First-principles data

PBEsol run on PbSi3GeC5 (R3m) finished: E_mix (ref. PbSi4C5 and PbGe4C5, both R3m) = 3.242 meV/atom